| Compound | Symmetry | Method | Result |
|---|---|---|---|
| CdIn2SnN4 | No. 121 | DFT-HSE06 | calculated band gap 0.5 eV |
| Mg2GeSeBrCl3 | No. 156 | DFT-HSE06 | calculated band gap 2.9 eV |
| Nb2SiS4F3 | Cm | vdW-DF3-opt2 | net spin moment 0.0 μ_B/atom |
| Sr4ThO2(O2)4 | I4/m | DFT-HSE06 | calculated smallest valence-to-conduction band separation at the same k-point 3.08 eV; calculated band gap with SOC 3.06 eV |